Simulation summary

[rVV10] trigonal AcF2I in No. 164: cell volume per atom = 24.4 A^3/atom
[HSE06+D3(BJ)] trigonal SnTiSe2Te2 in No. 156: cell volume per atom = 25.1 A^3/atom
[DFT-PBEsol] orthorhombic Sn3Si2 in No. 44, +0.5% [010] uniaxial strain: cell volume per atom = 28.4 A^3/atom
[DFT-r2SCAN] rhombohedral Ti3Mo3PdAl in No. 146: cell volume per atom = 15.6 A^3/atom